compound & symmetry & system & theory & result \\
\hline
trigonal Mn3PtNi2Sb3 & #156 & neutral O at an interstitial site, 36-site supercell & r2SCAN+rVV10 & density of electronic states g(E) within roughly 0.4 eV on either side of the Fermi level 0.298 states/eV per atom; spin polarization ratio near the Fermi energy 43.44 %; net μ_spin per cell 48.43 Bohr magnetons; largest atomic spin magnetic moment 3.945 Bohr magnetons \\
L11 PtCu & R-3m & neutral Pt vacancy, 32-atom cell & GGA-PBE & density of electronic states g(E) within roughly 0.4 eV on either side of the Fermi level 0.571 states/eV per atom \\